Calculated properties

We ran HISS on an As dangling bond (backed by one Al, one Ga and one In) with S in place of the As near the interface of Al2O3 on As-terminated In0.5Ga0.5As(001) (0.8 Å into the In0.5Ga0.5As from interface 2, the lower As-terminated (001) face of In0.5Ga0.5As against Al2O3) (remark: one site in one model; shallow levels aren't counted) and found that its stable charge across the gap of In0.5Ga0.5As is 0.00 e.